Formula  Theory  Remark  Result
InxAl1−xSb (x = 0.0625)/In0.0625Al0.5Ga0.4375Sb, pseudomorphic on AlSb(110)  HSE06 + spin-orbit coupling  -  conduction band offset of the second layer with respect to the first layer -0.126 eV; valence band offset of the first layer with respect to the second layer -0.185 eV; theoretical energy gap of the first layer 1.478 eV; theoretical energy gap of the second layer 1.167 eV
Si1−xGex (x = 0.96875)/Ge1−xSnx (x = 0.125), pseudomorphic on Ge0.875Sn0.125(001)  HSE06 + spin-orbit coupling  -  conduction band offset of the second layer with respect to the first layer -0.162 eV; valence band offset of the first layer with respect to the second layer -0.035 eV; theoretical energy gap of the first layer 0.464 eV; theoretical energy gap of the second layer 0.268 eV
LaxY1−xLuO3 (x = 0.5)/SrxPb1−xZrO3 (x = 0.5), pseudomorphic on Ba0.5Pb0.5ZrO3(001)  a dielectric-dependent hybrid + spin-orbit coupling  this method failed a lab check: barrier for electrons  conduction band offset of the second layer with respect to the first layer -1.580 eV
NaTaxSb1−xO3 (x = 0.25)/KxAg1−xTaO3 (x = 0.5), pseudomorphic on NaTa0.25Sb0.75O3(001)  a dielectric-dependent hybrid + spin-orbit coupling  this method failed a lab check: barrier for electrons  conduction band offset of the second layer with respect to the first layer -0.136 eV
LaAlxSc1−xO3 (x = 0.5)/SrTiO3, pseudomorphic on LaAl0.5Sc0.5O3(001)  a dielectric-dependent hybrid + spin-orbit coupling  this method failed a lab check: barrier for electrons  conduction band offset of the second layer with respect to the first layer -2.599 eV
PbSnO3/SrZr0.75Hf0.25O3 on SrHf0.75Ti0.25O3(001)  a dielectric-dependent hybrid + spin-orbit coupling  this method failed a lab check: barrier for electrons  conduction band offset of the second layer with respect to the first layer 1.911 eV
InxAl1−xAs (x = 0.9375)/GaAs1−xSbx (x = 0.75), pseudomorphic on GaSb(001)  HSE06 + spin-orbit coupling  -  conduction band offset of the second layer with respect to the first layer 0.498 eV; valence band offset of the first layer with respect to the second layer -0.532 eV; theoretical energy gap of the first layer 0.359 eV; theoretical energy gap of the second layer 0.325 eV
PbZrO3/BaSnxGe1−xO3 (x = 0.5), pseudomorphic on BaSn0.5Ge0.5O3(001)  a dielectric-dependent hybrid + spin-orbit coupling  this method failed a lab check: barrier for electrons  conduction band offset of the second layer with respect to the first layer -2.332 eV
AlAs1−xSbx (x = 0.9375)/GaSb, pseudomorphic on AlAs0.0625Sb0.9375(001)  HSE06 + spin-orbit coupling  -  conduction band offset of the second layer with respect to the first layer -0.464 eV; valence band offset of the first layer with respect to the second layer -0.518 eV; theoretical energy gap of the first layer 1.524 eV; theoretical energy gap of the second layer 0.542 eV
Si0.09375Ge0.90625/Al0.25Ga0.75As on Al0.25Ga0.75As(110)  HSE06 + spin-orbit coupling  this method failed a lab check: barrier for electrons  conduction band offset of the second layer with respect to the first layer 0.193 eV
GaAs/Al0.375Ga0.625As on GaAs0.375P0.625(001)  HSE06 + spin-orbit coupling  -  conduction band offset of the second layer with respect to the first layer 0.062 eV; valence band offset of the first layer with respect to the second layer 0.228 eV; theoretical energy gap of the first layer 1.428 eV; theoretical energy gap of the second layer 1.718 eV
PbHf0.5Ti0.5O3/SrTiO3 on SrTiO3(001)  a dielectric-dependent hybrid + spin-orbit coupling  this method failed a lab check: barrier for electrons  conduction band offset of the second layer with respect to the first layer -0.505 eV
PbZrxHf1−xO3 (x = 0.25)/SrxPb1−xSnO3 (x = 0.5), pseudomorphic on Sr0.5Pb0.5SnO3(001)  a dielectric-dependent hybrid + spin-orbit coupling  this method failed a lab check: barrier for electrons  conduction band offset of the second layer with respect to the first layer -0.566 eV
GaAs1−xPx (x = 0.25)/Si1−xGex (x = 0.875), pseudomorphic on Ge(110)  HSE06 + spin-orbit coupling  this method failed a lab check: barrier for electrons  conduction band offset of the second layer with respect to the first layer -0.130 eV
InP/InxAl1−xAs (x = 0.125), pseudomorphic on InP(001)  HSE06 + spin-orbit coupling  -  conduction band offset of the second layer with respect to the first layer 0.417 eV; valence band offset of the first layer with respect to the second layer -0.122 eV; theoretical energy gap of the first layer 1.384 eV; theoretical energy gap of the second layer 1.679 eV
InxAl1−xN (x = 0.1875)/AlxGa1−xN (x = 0.5625), pseudomorphic on GaN(0001)  HSE06 + spin-orbit coupling  -  conduction band offset of the second layer with respect to the first layer 0.374 eV; theoretical energy gap of the second layer 4.217 eV